Formula	Method	Remark	Formation energy [eV/atom]
a-(SiO<sub>2</sub>)<sub>0.85</sub>(SrO)<sub>0.15</sub>	DFT-r2SCAN	a learned potential made the glass	-2.968
a-Ge<sub>23.5</sub>Sb<sub>24</sub>Se<sub>52.5</sub> (at.%)	r2SCAN+D3	a learned potential made the glass	-0.141
amorphous Ta36Al35La29 oxide	DFT-r2SCAN	a learned potential made the glass	-3.265
a-(Al<sub>2</sub>O<sub>3</sub>)<sub>0.504</sub>(SiO<sub>2</sub>)<sub>0.496</sub>	DFT-r2SCAN	a learned potential made the glass	-3.039
a-(MgO)<sub>0.5</sub>(SiO<sub>2</sub>)<sub>0.5</sub>	DFT-r2SCAN	a learned potential made the glass	-2.926
amorphous Ge30Ga9Si7Se54	r2SCAN+D3	a learned potential made the glass	-0.267
a-(Al<sub>2</sub>O<sub>3</sub>)<sub>0.286</sub>(SiO<sub>2</sub>)<sub>0.496</sub>(La<sub>2</sub>O<sub>3</sub>)<sub>0.218</sub>	DFT-r2SCAN	a learned potential made the glass	-3.255
amorphous As37Sb17Ge6Se22Te18	r2SCAN+D3	a learned potential made the glass	0.0135
a-Si<sub>11.5</sub>Sb<sub>24</sub>Se<sub>64.5</sub> (at.%)	r2SCAN+D3	a learned potential made the glass	-0.255
a-Ge<sub>33</sub>As<sub>12</sub>Se<sub>55</sub> (at.%)	r2SCAN+D3	a learned potential made the glass	-0.123
a-Si<sub>0.95</sub>La<sub>0.05</sub>O<sub>1.536</sub>N<sub>0.293</sub>	DFT-r2SCAN	a learned potential made the glass	-2.599
a-Ge<sub>5</sub>Si<sub>20</sub>Se<sub>75</sub> (at.%)	r2SCAN+D3	a learned potential made the glass	-0.253
a-Si<sub>0.89</sub>Y<sub>0.11</sub>O<sub>1.615</sub>N<sub>0.22</sub>	DFT-r2SCAN	a learned potential made the glass	-2.719
a-Ga<sub>11</sub>Ge<sub>8</sub>Sb<sub>13</sub>Se<sub>68</sub> (at.%)	r2SCAN+D3	a learned potential made the glass	-0.252
a-(SiO<sub>2</sub>)<sub>0.788</sub>(Ta<sub>2</sub>O<sub>5</sub>)<sub>0.127</sub>(La<sub>2</sub>O<sub>3</sub>)<sub>0.085</sub>	DFT-r2SCAN	a learned potential made the glass	-3.026
a-SiO<sub>1.581</sub>N<sub>0.279</sub>	DFT-r2SCAN	a learned potential made the glass	-2.555
amorphous Si65Mg35 oxide	DFT-r2SCAN	a learned potential made the glass	-2.91
a-(Al<sub>2</sub>O<sub>3</sub>)<sub>0.362</sub>(MgO)<sub>0.478</sub>(La<sub>2</sub>O<sub>3</sub>)<sub>0.087</sub>(SiO<sub>2</sub>)<sub>0.072</sub>	DFT-r2SCAN	a learned potential made the glass	-3.106
a-(Al<sub>2</sub>O<sub>3</sub>)<sub>0.442</sub>(Ta<sub>2</sub>O<sub>5</sub>)<sub>0.327</sub>(SiO<sub>2</sub>)<sub>0.23</sub>	DFT-r2SCAN	a learned potential made the glass	-3.015
a-SiO<sub>1.286</sub>N<sub>0.476</sub>	DFT-r2SCAN	a learned potential made the glass	-2.307
a-As<sub>31</sub>Te<sub>69</sub> (at.%)	r2SCAN+D3	a learned potential made the glass	0.111
a-Al<sub>0.36</sub>Si<sub>0.35</sub>Sc<sub>0.29</sub>O<sub>1.198</sub>N<sub>0.318</sub>	DFT-r2SCAN	a learned potential made the glass	-2.772
a-Si<sub>19</sub>Te<sub>32.4</sub>Se<sub>48.6</sub> (at.%)	r2SCAN+D3	a learned potential made the glass	-0.163
a-Si<sub>0.58</sub>Al<sub>0.28</sub>Y<sub>0.14</sub>O<sub>0.971</sub>N<sub>0.546</sub>	DFT-r2SCAN	a learned potential made the glass	-2.359